CoCaC in P-1; r²SCAN; shortest Co–C bond length: 1.82 Å; shortest Ca–C bond length: 2.53 Å
Pt7Pd4Sb in C2/m; r²SCAN; distance between nearest palladium atoms: 2.75 Å; distance between nearest platinum atoms: 2.75 Å; shortest Pt–Sb bond length: 2.80 Å
Co2KF6 in C2/m; r²SCAN+U; shortest Co–F bond length: 1.97 Å; shortest K–F bond length: 2.66 Å
SrCaAu2As2 in P-3m1; r²SCAN; shortest Au–As bond length: 2.57 Å; shortest Ca–Au bond length: 3.20 Å; shortest Sr–As bond length: 3.33 Å
In9Pd2La3 in Immm; r²SCAN; shortest Pd–In bond length: 2.78 Å; distance between nearest indium atoms: 2.86 Å; shortest La–Pd bond length: 3.36 Å; shortest La–In bond length: 3.41 Å
Sr2CeTa2N6 in I4/mmm; r²SCAN; shortest Ta–N bond length: 1.88 Å; shortest Ce–N bond length: 2.48 Å; shortest Sr–N bond length: 2.58 Å
Al6Ga2Cu in Immm; r²SCAN; shortest Cu–Al bond length: 2.46 Å; shortest Ga–Al bond length: 2.62 Å
ZrLaBa2O6 in C2/m; r²SCAN; shortest Zr–O bond length: 2.10 Å; shortest La–O bond length: 2.36 Å; shortest Ba–O bond length: 2.68 Å